Calculated properties

Ga2BP3 (Imm2) by PBEsol+D3(BJ) => m<sub>e</sub>* 0.33 m_e
O<sub>2</sub>SnSr (Cmc2<sub>1</sub>) by rVV10 => crystallographic density D<sub>x</sub> 5.638 g/cm3, mean nearest-neighbour distance 2.241 Å, cell parameter a 5.063 Å, cell length b 5.219 Å, average distance from the Sr site to its 4 nearest neighbors 2.580 Å
O<sub>4</sub>TiW (I-4m2) by r²SCAN => DOS near E<sub>F</sub> (about ±0.2 eV) 0.306 states/eV per atom
GeN<sub>2</sub>Zn (Pmn2<sub>1</sub>) by AM05 => total-energy difference E − E(ordered Pna21) 146.1 meV/atom
cubic O<sub>3</sub>W, under uniaxial strain of +0.8% in the [001] direction by PBE0@PBE => calculated band-gap energy 2.80 eV; vs experimental value: O3W (P21/c): band gap 2.7 eV (n-type)
Co<sub>2</sub>P (Pnma) by GGA-PBEsol (remark: doubtful) => DOS near E<sub>F</sub> (about ±0.4 eV) 0.926 states/eV per atom
Ga2TeSe (P-6m2), +1.6% uniaxial strain along [1-100] by PBE+D3(BJ) => cell parameter a 3.978 Å, lattice parameter c 16.19 Å, crystallographic density D<sub>x</sub> 5.228 g/cm3, mean nearest-neighbour distance 2.515 Å, distance from tellurium to the closest atom in its first coordination shell 2.644 Å, maximum first-shell Te–neighbour separation r<sub>max</sub> 2.652 Å
CHfN<sub>2</sub>Ti<sub>2</sub> (Imm2), under uniaxial strain of +1% in the [100] direction by GGA-PBEsol => DOS near E<sub>F</sub> (about ±0.2 eV) 0.363 states/eV per atom, ΔE vs. the undeformed cell 1.396 meV/atom, applied uniaxial stress (σ > 0 for tension) 4.483 GPa
CdMg<sub>3</sub>SSe<sub>3</sub> (R3m) by DFT-LDA => formation energy per atom -1.12 eV atom⁻¹
NiO (R-3m), +3% biaxial strain in the (11-20) plane by GGA-PBEsol (remark: doubtful) => m<sub>e</sub>* 0.95 m_e
LaLuAl2O6 (P21/c) by SevenNet-l3i5 (machine-learned potential) (remark: without LO-TO splitting) => ω<sub>max</sub>(Γ) 819 cm⁻¹
GeO<sub>4</sub>Ti (Pmn2<sub>1</sub>), at the lattice parameters of SnGeO<sub>4</sub> by GGA-PBEsol => mean nearest-neighbour distance 1.928 Å, average distance from the Ti site to its 6 nearest neighbors 2.015 Å